First-principles data

## antiperovskite NTi3Tl
r2SCAN meta-GGA results
density: 8.07 g/cm³
energy above competing phases: 37 meV/atom
cohesive energy: 5.05 eV/atom
states at Fermi level: 0.43 per eV per atom

## Tl3NbSe4 in I-43m
r2SCAN+rVV10 results
density: 6.99 g/cm³
energy above competing phases: -43 meV/atom
cohesive energy: 3.76 eV/atom